DFT results

1. Pd₃TeSe₃ (Cm, no. 8): SevenNet-0 (machine-learned potential) volume 20.7 Å³ per atom
2. ScCrW₄ (Cm, no. 8): PBEsol formation energy 0.13 eV per atom
3. Ba5Nb4O15 (P-3m1), Sb substituting for Nb (3-fold site), 1 in 4: SCAN+rVV10 substitution energy 5.79 eV
4. WAlO₄ (C2/m, no. 12), Sc-for-W substitution (Sc_W), 1 in 6: DD-PBE0 (remark: doubtful) computed widest gap near the Fermi level 1.835 eV